Calculations on CsK3S2 (#69) with HSE06 yield a formation energy of -1.1 eV per atom.
Calculations on NbV2O6 (#136) with r2SCAN yield a formation energy of -2.8 eV per atom.
With HSE06, we obtain for In3AsSb2 (#8) (remark: doubtful: it includes the strain energy of another functional's geometry) a formation energy of 0.0 eV per atom.
With r2SCAN-L, we obtain for Nb3Cr (#194) a formation energy of 0.2 eV per atom.
Calculations on NbCo2Sb (#225) with MACE-MPA-0 (machine-learned potential) yield a formation energy of 0.0 eV per atom.
With PET-OMat-S (machine-learned potential), we obtain for CuGe2 (C2/m) a formation energy of 0.1 eV per atom.
With HSE06, we obtain for UPd2Si2 (#139) a formation energy of -0.9 eV per atom.
With r2SCAN, we obtain for AgInMnTe2 (#119) (remark: doubtful: it includes the strain energy of another functional's geometry) a formation energy of -0.3 eV per atom.